Computed values

Calculations on Fm-3m Al(111) on Cmcm MgTi2O5(001) with r2SCAN+rVV10 yield a shortest distance across of 1.81 Å and an interface dipole of -0.0447 eV.
Calculations on a trigonal PtSe2(0001)/cubic Li2Te(111) junction with r2SCAN+rVV10 yield a shortest distance across of 2.67 Å and an interface dipole of 0.678 eV.
With r2SCAN+rVV10, we obtain for a tetragonal MnIr(112)/cubic SrTiO3(110) junction a shortest distance across of 1.83 Å and an interface dipole of 0.0661 eV.
Calculations on a CdI2-type PdTe2(0001)/B3 AlSb(110) junction with r2SCAN+rVV10 yield a shortest distance across of 2.67 Å and an interface dipole of 0.320 eV.
With r2SCAN+rVV10, we obtain for an orthorhombic YGe(001)/B1 MgO(100) junction a shortest distance across of 2.40 Å and an interface dipole of 1.12 eV.
With r2SCAN+rVV10, we obtain for a hexagonal Co(0001)/trigonal MgO2H2(0001) junction a shortest distance across of 2.40 Å and an interface dipole of 1.12 eV.
With r2SCAN+rVV10, we obtain for a full-Heusler Co2FeAl(110)/cubic BeS(110) junction a shortest distance across of 2.25 Å and an interface dipole of 0.281 eV.
With r2SCAN+rVV10, we obtain for a face-centered cubic Au(100)/cubic GaN(110) junction, lattice match 2 a shortest distance across of 2.16 Å and an interface dipole of 0.347 eV.
Calculations on a tetragonal Nb5Si3(101)/hexagonal AlN(11-20) junction with r2SCAN+rVV10 yield a shortest distance across of 2.07 Å and an interface dipole of 0.0815 eV.
Calculations on a cubic CsHgF3(100)/cubic In2O3(100) junction with r2SCAN+rVV10 yield a shortest distance across of 2.02 Å.
With r2SCAN+rVV10, we obtain for a face-centered cubic Au(111)/cubic HgF2(111) junction a shortest distance across of 2.38 Å and an interface dipole of -1.23 eV.
Calculations on I-42d AgInSe2(101) on P3121 GeO2(10-10) with r2SCAN+rVV10 yield a shortest distance across of 2.01 Å and an interface dipole of -0.758 eV.